Q: What does RPBE ΔSCF on r2SCAN+rVV10 geometries give for a surface Ru atom (bonded to 3 H and 9 Ru, and to Al of the adsorbate; 0.1 Å above the adsorbate-free surface's top heavy atom) beside intact adsorbed AlMeCl2 on Ru(0001), with a full layer of H in fcc hollows (coverage 0.99 per nm²) (remark: its lab check passed, but had no case like this)?
A: The core-level Ru 3d5/2 binding energy (from the Fermi level, calibrated to one measured line) is 279.77 eV and the core-level Ru 3d5/2 binding-energy shift (relative to the substrate's own line) is -0.22 eV.

Q: What does HSE06 ΔSCF on r2SCAN+rVV10 geometries give for a Ru atom (bonded to 8 C) of intact adsorbed RuCpEt(CO)2 on hydroxylated monoclinic HfO2(-111), with 2.3 terminal OH and 2.3 bridging OH per nm² (coverage 0.76 per nm²) (remark: its lab check passed, but had no case like this; its calibration, in a metal, may not carry over; less sure for a transition metal in a compound)?
A: The core-level Ru 3d5/2 binding energy (from the vacuum level of the adsorbate-free surface, calibrated to one measured line) is 287.22 eV.